Simulation summary

## Ti4Ru5Si (P4/mmm)
DFT-PBEsol results
bulk modulus K: 244 GPa